DFT results

Crystal	Symmetry	Case	Functional	Remark	Result
CaSn$_{5}$Te$_{6}$	C2/m, monoclinic	at a temperature of 300 K	r2SCAN+rVV10	-	intragranular κ$_{lat}$ along the a axis (grain size 100 nm) 1.0 W/m-K; single-grain lattice thermal conductivity κ$_{l}$ (b axis, 100 nm grain) 0.94 W/m-K; single-grain lattice thermal conductivity κ$_{l}$ (c axis, 100 nm grain) 1.0 W/m-K
SrCaAu$_{2}$P$_{2}$	P$\bar{3}$m1, trigonal	-	r2SCAN	-	gold electric field gradient (V$_{zz}$) 53.7 ×10²¹ V/m²; EFG asymmetry parameter η at the Au site 0.00; Au quadrupolar coupling constant C$_{Q}$ (absolute value) 711 MHz; highest NQR transition frequency for Au 355 MHz
Cu$_{2}$AuSbS$_{4}$	I$\bar{4}$2m, tetragonal	holes	HSE06+SOC	-	Seebeck coefficient at 600 K and a carrier concentration of 1e+18 cm⁻³ 59 μV/K; Seebeck coefficient at 600 K and a carrier concentration of 1e+19 cm⁻³ 412 μV/K; Seebeck coefficient at 600 K and a carrier concentration of 1e+20 cm⁻³ 252 μV/K; Seebeck coefficient at 600 K and a carrier concentration of 1e+21 cm⁻³ 109 μV/K
Y$_{5}$Ta$_{2}$C$_{7}$	Cmmm, orthorhombic	-	r2SCAN	-	ω$_{p}$ 2.29 eV; √⟨v_F²⟩ 3.57 ×10⁵ m/s; bulk resistivity × electron mean free path 38.2 ×10⁻¹⁶ Ω m²; lowest free-carrier plasma energy 0.91 eV; largest principal value of ω$_{p}$ 2.86 eV; ρλ product along the best axis 24.1 ×10⁻¹⁶ Ω m²
Nd$_{4}$Ni$_{3}$O$_{8}$	I4/mmm, tetragonal	-	r2SCAN+U shifted to the HSE06 gap	-	long-wavelength limit of the optical refractive index n$_{∞}$ 2.44; optical dielectric constant 6.02; RI at 589 nm 1.79; Δn (long-wavelength limit) 0.451; Δn(589 nm) 2.617; direct optical absorption onset E$_{onset}$ at 1 μm⁻¹ 1.84 eV
TaMn$_{3}$	P3m1, trigonal	-	r2SCAN	-	energy above the convex hull 27 meV per atom
copper aluminum oxide (10$\bar{1}$0) [P6$_{3}$/mmc] with a barium titanate (100) [Amm2] overlayer	-	-	r2SCAN+rVV10	-	interfacial dipole shift -0.38 eV
Mn$_{3}$NiIr$_{4}$	Pmmm, orthorhombic	-	r2SCAN+SOC	-	magnetocrystalline anisotropy constant 6.41 MJ/m³; magnetocrystalline anisotropy energy 1.1 meV per magnetic atom; μ₀H_K 40 T; magnetic hardness parameter √(K/(μ₀M_s²)) 6.96; theoretical maximum energy product 33 kJ/m³
MnAlSi	I4mm, tetragonal	substitutional Ge impurity at the Si site, growth conditions most conducive to defect formation	r2SCAN with HSE06 band edges	further charges may be stable	energy of formation for net charge 0 with the electron chemical potential at the VBM 0.62 eV
ZrIr$_{2}$In$_{7}$	I4/mmm, tetragonal	193Ir Mössbauer effect	r2SCAN	-	electric quadrupole splitting at the iridium nucleus -0.75 mm/s; iridium electric field gradient (V$_{zz}$) -4.85 ×10²¹ V/m²; EFG asymmetry parameter η at the Ir site 0.00
Ba$_{5}$Ru$_{2}$O$_{9}$Br$_{2}$	P6$_{3}$/mmc, hexagonal	-	r2SCAN	The state that began with all its spins parallel has moments of quite other sizes, and lies 304 meV per spin above this order in r2SCAN, which is far more than in the model. So its spins don't follow the model, and none of these values can be relied on	Weiss temperature -103 K
α-PbO2-type germanium dioxide	-	substitutional C impurity at the O site	r2SCAN with HSE06 band edges	-	(4+/2+) charge transition level above the VBM 1.65 eV; (4+/2+) charge transition level below the CBM 2.33 eV
silica(10$\bar{1}$0) [P3$_{2}$21] with a ruthenium(10$\bar{1}$1) [P6$_{3}$/mmc] overlayer	-	-	r2SCAN+rVV10	-	interfacial dipole shift 0.20 eV
Ba$_{2}$PdPtAu$_{6}$	C2/m, monoclinic	-	r2SCAN	-	platinum electric field gradient (V$_{zz}$) -22.0 ×10²¹ V/m²; EFG asymmetry parameter η at the Pt site 0.34
Ba$_{3}$As$_{14}$(010) [P2$_{1}$/c] with a rhodium trifluoride (10$\bar{1}$4) [R$\bar{3}$c] overlayer	-	-	r2SCAN+rVV10	-	interfacial dipole shift 2.27 eV
Rb4PuO5	I4/m	-	r2SCAN shifted to the HSE06 gap	-	ordinary-ray index of refraction at a wavelength of 589 nm 1.79; refractive index n in the crystallographic c direction at λ = 589 nm 1.84
RhPt$_{6}$Cu	P4/mmm, tetragonal	-	r2SCAN+SOC	-	magnetocrystalline anisotropy constant 5.98 MJ/m³; magnetocrystalline anisotropy energy 4.4 meV per magnetic atom; μ₀H_K 58 T; magnetic hardness parameter √(K/(μ₀M_s²)) 10.56; theoretical maximum energy product 13 kJ/m³
Sr$_{4}$Ag$_{3}$Au	Pmm2, orthorhombic	-	r2SCAN	-	energy of the lowest plasmon mode 7.38 eV
chalcopyrite cadmium germanium phosphide	-	P self-interstitial, growth conditions most conducive to defect formation	r2SCAN with HSE06 band edges	-	energy of formation for net charge +2 with the electron chemical potential at the VBM 2.06 eV
gallium phosphide (100) [F$\bar{4}$3m]/copper(I) chloride (100) [F$\bar{4}$3m] interface, coincidence cell 2	-	-	r2SCAN+rVV10	not checked against measurements	conduction band step from CuCl to GaP -0.16 eV
V$_{3}$Rh$_{2}$Pd$_{3}$	Immm, orthorhombic	-	r2SCAN+SOC	-	Rh orbital magnetic moment (spin quantization axis along [0.94 1 −0.06]) 0.003 μB; Rh orbital magnetic moment (spin quantization axis along [0.91 0.07 1]) 0.002 μB
Pd$_{5}$S$_{2}$	C2/c, monoclinic	-	r2SCAN	-	energy of the lowest plasmon mode 18.78 eV
cobalt monosilicide (110) [P2$_{1}$3]/BaMg$_{2}$Bi$_{2}$(0001) [P$\bar{3}$m1] interface	-	-	r2SCAN+rVV10 with HSE06 band edges	this method failed a lab check: a barrier's change between two metals on one substrate	p-type barrier height 0.04 eV
SnGeO$_{4}$	Cmmm, orthorhombic	substitutional Cl impurity at the O site, Wyckoff position 4i (0, 0.32, 0), at the chemical potential limit that most favours the defect	r2SCAN with HSE06 band edges	further charges may be stable	energy of formation for net charge +1 with the electron chemical potential at the VBM -0.17 eV
CaAuGa	P$\bar{6}$m2, hexagonal	-	r2SCAN	-	luminous transmittance T$_{lum}$ for a 10 nm thin film 48 %
PdPtTe$_{3}$	R$\bar{3}$, rhombohedral	-	r2SCAN+rVV10	-	palladium electric field gradient (V$_{zz}$) -0.03 ×10²¹ V/m²; platinum electric field gradient (V$_{zz}$) 3.72 ×10²¹ V/m²; EFG asymmetry parameter η at the Pt site 0.00
LaInS$_{3}$	Pnma, orthorhombic	-	r2SCAN+SOC	The undoped crystal's own electrons and holes change the coefficient by 10 μV/K or more up to 10¹⁸ per cm³ at 900 K, and the second set's often at heavier doping and lower temperature too. Those values hang on the gap, and on giving electrons and holes the same relaxation time. r2SCAN usually makes a gap too narrow. HSE06 gives these bands a gap of 1.79 eV	intrinsic Seebeck coefficient at 600 K with DOS scattering -968 μV/K
TiF	R-3m	-	HSE06	-	calculated band-gap energy 0.77 eV
Fe$_{5}$Pd$_{6}$Au	Immm, orthorhombic	-	r2SCAN	-	gold electric field gradient (V$_{zz}$) 5.79 ×10²¹ V/m²; EFG asymmetry parameter η at the Au site 0.77; Au quadrupolar coupling constant C$_{Q}$ (absolute value) 76.6 MHz; highest NQR transition frequency for Au 41.9 MHz
lanthanum orthoantimonate (LaSbO$_{4}$)	P2$_{1}$/c, monoclinic	O self-interstitial, growth conditions most conducive to defect formation	r2SCAN with HSE06 band edges	-	energy of formation for net charge +2 with the electron chemical potential at the VBM -0.06 eV; energy of formation for net charge +1 with the electron chemical potential at the VBM 0.70 eV
Wadsley–Roth Nb$_{9}$VO$_{25}$	-	holes	HSE06+SOC	The holes are so heavy that they may hop rather than move in bands, which the calculation assumes	maximum S²σ/τ at 300 K 5.4 ×10¹⁰ W/(m K² s); maximum S²σ/τ at 600 K 8.8 ×10¹⁰ W/(m K² s)
Au(SeH)Se	C2/m, monoclinic	197Au Mössbauer effect	r2SCAN+rVV10	-	electric quadrupole splitting at the gold nucleus 2.61 mm/s; gold electric field gradient (V$_{zz}$) 24.1 ×10²¹ V/m²; EFG asymmetry parameter η at the Au site 0.35